{"compound": "HfAlB4", "space_group": "Immm", "method": "r2SCAN", "absorptive part of the interband relative permittivity at 0.5 eV": 21, "absorptive part of the interband relative permittivity at 0.75 eV": 16, "absorptive part of the interband relative permittivity at 1 eV": 14, "absorptive part of the interband relative permittivity at 1.25 eV": 15, "absorptive part of the interband relative permittivity at 1.5 eV": 17, "absorptive part of the interband relative permittivity at 2 eV": 18}
{"compound": "NiZnCaF6", "space_group": "P4_2nm", "method": "HSE06", "maximum absolute site-projected moment within Ni spheres [Bohr magnetons]": 1.77}
{"compound": "Cs2LiNiBr6", "space_group": "P-3m1", "method": "r²SCAN+U+rVV10", "N(E_F) [per eV per atom]": 0.28}
{"compound": "Pd4Hf3", "space_group": "R-3", "method": "r2SCAN", "absorptive part of the interband relative permittivity at 0.5 eV": 88, "absorptive part of the interband relative permittivity at 0.75 eV": 58, "absorptive part of the interband relative permittivity at 1 eV": 38, "absorptive part of the interband relative permittivity at 1.25 eV": 27, "absorptive part of the interband relative permittivity at 1.5 eV": 21, "absorptive part of the interband relative permittivity at 2 eV": 13}